{"compound": "LuBiO2", "space_group": "R-3m", "system": "uniaxial [0001] strain of -0.75%", "method": "PBEsol", "volume [Å³ per atom]": 17.3}
{"compound": "V2SnPt2S10", "space_group": "Cm", "system": "on the lattice of V2SnPt2Se10", "method": "rVV10", "calculated band gap [eV]": 0.00}
{"compound": "CaCoIn", "space_group": "Pnma", "system": "at 1.5 gigapascals", "method": "MACE-MPA-0 (machine-learned potential)", "volume [Å³ per atom]": 21.0}
{"compound": "Sn4SiCGe4", "space_group": "P1", "system": "+0.5% (001) biaxial strain", "method": "PBEsol", "volume [Å³ per atom]": 23.9}
{"compound": "Li3GaN2", "space_group": "Ia-3", "system": "under biaxial strain of -3% in the (110) plane, other dimensions fixed", "method": "PBEsol", "lowest optical phonon at the zone centre (negative if imaginary) [cm⁻¹]": 157.6, "mean electronic relative permittivity": 5.026, "long-wavelength refractive index (mean over directions)": 2.242}
{"compound": "BaAgNiAl5", "space_group": "C2/m", "system": "uniaxial [010] strain of -0.75%", "method": "optPBE-vdW", "calculated band gap [eV]": 0.00}
{"compound": "Mg2Cu3SbO6", "space_group": "R-3c", "system": "-0.8% (10-10) biaxial strain", "method": "r2SCAN", "energy relative to the unstrained cell [meV/atom]": 1.836, "mean in-plane stress, positive in tension [GPa]": -2.864}
{"compound": "ScInGaCrO6", "space_group": "R3", "method": "r²SCAN+rVV10", "volume [Å³ per atom]": 10.8}
{"compound": "GaPd6Te", "space_group": "P4/mmm", "method": "LDA", "density of states within about 0.2 eV of the Fermi level [states/eV per atom]": 0.578}
{"compound": "FeRuPt4Ni4", "space_group": "P4mm", "system": "+0.75% (110) biaxial strain", "method": "HSE06", "remark": "doubtful", "volume [Å³ per atom]": 13.4}
{"compound": "L10 NiFe", "space_group": "P4/mmm", "system": "+1.5% uniaxial strain along [100]", "method": "PBEsol", "remark": "not the ground state", "lattice constant c [Å]": 3.488, "density [g/cm³]": 8.903, "mean distance to the nearest neighbour [Å]": 2.457, "shortest distance from Fe to its first shell of neighbours [Å]": 2.457, "longest distance from Fe to its first shell of neighbours [Å]": 2.492, "mean transverse strain [%]": -0.385, "experiment": "unstrained NiFe (tetrataenite, P4/mmm): a = 2.533, c = 3.582 Å (X-ray diffraction), density = 8.28 g/cm³"}
{"compound": "YAlCl6", "space_group": "C2", "system": "-1% biaxial strain in the (001) plane", "method": "r²SCAN+D3(BJ)", "electron effective mass [electron masses]": 1.15}
{"compound": "CsBiH", "space_group": "C2/m", "method": "HSE06", "calculated band gap [eV]": 0.54}
{"compound": "Fe2PtCo2Ni2", "space_group": "C2/m", "method": "PBEsol", "volume [Å³ per atom]": 11.4}
{"compound": "Mg2Ni3As", "space_group": "R-3m", "method": "HSEsol", "calculated band gap [eV]": 0.00}
{"compound": "La2Co2O5", "space_group": "Pbam", "method": "PBEsol", "density of states within about 0.4 eV of the Fermi level [states/eV per atom]": 0.586, "spin polarisation near the Fermi level [%]": -68.63, "largest spin moment on one atom [μB]": 1.322}
{"compound": "Ag2MnCl4", "space_group": "I-4", "method": "SCAN", "largest spin moment on one atom [μB]": 4.374}
{"compound": "VMoPd8", "space_group": "P4/m", "system": "lattice fixed to that of VMoNi8", "method": "HSEsol", "density of states within about 0.2 eV of the Fermi level [states/eV per atom]": 0.445}
{"compound": "TaS2", "space_group": "R-3m", "system": "uniaxial [11-20] strain of -3%", "method": "rev-vdW-DF2", "density of states within about 0.2 eV of the Fermi level [states/eV per atom]": 0.482, "mean Fermi velocity [10⁵ m/s]": 5.390, "energy relative to the unstrained cell [meV/atom]": 9.515, "uniaxial stress, positive in tension [GPa]": -5.172}
{"compound": "Cd2GeSe4", "space_group": "I-4", "method": "MS1", "electron effective mass [electron masses]": 0.15}
{"compound": "Ca2MgAg4Cd3", "space_group": "P-4m2", "method": "PET-MAD-S 1.6 (machine-learned potential)", "lowest optical phonon at the zone centre (negative if imaginary) [cm⁻¹]": 43.11}
{"compound": "CaPdAg", "space_group": "Imma", "method": "r2SCAN", "calculated band gap [eV]": 0.00}
{"compound": "NbMo2Se4Te2", "space_group": "P3m1", "method": "r²SCAN+rVV10", "formation energy [eV per atom]": -0.65}
{"compound": "RbLiZrF6", "space_group": "P312", "method": "HSE06", "remark": "doubtful", "electron effective mass [electron masses]": 5.53}